Simulation summary

* Mo<sub>2</sub>Be<sub>3</sub>B<sub>2</sub> (C2/m): r²SCAN V<sub>zz</sub> at the Mo nucleus -8.37 ×10²¹ V/m², asymmetry parameter η of the Mo EFG tensor 0.23, Mo quadrupolar coupling magnitude 4.45 MHz, highest zero-field quadrupole resonance frequency of the Mo nuclei 1.32 MHz, V<sub>zz</sub> at the B nucleus -0.33 ×10²¹ V/m², asymmetry parameter η of the B EFG tensor 0.94
* Sc<sub>2</sub>InTe<sub>4</sub> (Cmcm): r²SCAN+rVV10 V<sub>zz</sub> at the Sc nucleus -0.80 ×10²¹ V/m², asymmetry parameter η of the Sc EFG tensor 0.49, Sc quadrupolar coupling magnitude 4.27 MHz, highest zero-field quadrupole resonance frequency of the Sc nuclei 0.892 MHz, V<sub>zz</sub> at the In nucleus 12.7 ×10²¹ V/m², asymmetry parameter η of the In EFG tensor 0.20
* Nb<sub>4</sub>SnGeC<sub>2</sub> (P-6m2): r²SCAN V<sub>zz</sub> at the Sn nucleus -25.2 ×10²¹ V/m², asymmetry parameter η of the Sn EFG tensor 0.00, V<sub>zz</sub> at the Ge nucleus -13.8 ×10²¹ V/m², asymmetry parameter η of the Ge EFG tensor 0.00, Ge quadrupolar coupling magnitude 65.6 MHz, highest zero-field quadrupole resonance frequency of the Ge nuclei 10.9 MHz
* Na<sub>2</sub>CuAs (Cmcm): r²SCAN V<sub>zz</sub> at the Na nucleus -0.50 ×10²¹ V/m², asymmetry parameter η of the Na EFG tensor 0.42, Na quadrupolar coupling magnitude 1.25 MHz, highest zero-field quadrupole resonance frequency of the Na nuclei 0.645 MHz, V<sub>zz</sub> at the Cu nucleus -8.48 ×10²¹ V/m², asymmetry parameter η of the Cu EFG tensor 0.26
* SrRu<sub>2</sub>Ge<sub>2</sub>B (P4/mmm): r²SCAN V<sub>zz</sub> at the B nucleus 1.85 ×10²¹ V/m², asymmetry parameter η of the B EFG tensor 0.00, B quadrupolar coupling magnitude 1.81 MHz, highest zero-field quadrupole resonance frequency of the B nuclei 0.906 MHz
* Cs<sub>2</sub>TlBaBr<sub>5</sub> (Cmc2<sub>1</sub>): r²SCAN+rVV10 V<sub>zz</sub> at the Tl nucleus -12.6 ×10²¹ V/m², asymmetry parameter η of the Tl EFG tensor 0.95, V<sub>zz</sub> at the Ba nucleus 5.68 ×10²¹ V/m², asymmetry parameter η of the Ba EFG tensor 0.49, Ba quadrupolar coupling magnitude 32.4 MHz, highest zero-field quadrupole resonance frequency of the Ba nuclei 16.8 MHz
* LaSc<sub>2</sub>Cu<sub>9</sub> (P6<sub>3</sub>/mmc): r²SCAN V<sub>zz</sub> at the La nucleus 8.03 ×10²¹ V/m², asymmetry parameter η of the La EFG tensor 0.00, La quadrupolar coupling magnitude 40.0 MHz, highest zero-field quadrupole resonance frequency of the La nuclei 8.58 MHz
* K<sub>6</sub>Te<sub>2</sub>Se (Immm): r²SCAN+rVV10 V<sub>zz</sub> at the Te nucleus -0.98 ×10²¹ V/m², asymmetry parameter η of the Te EFG tensor 0.39, V<sub>zz</sub> at the Se nucleus 1.38 ×10²¹ V/m², asymmetry parameter η of the Se EFG tensor 0.05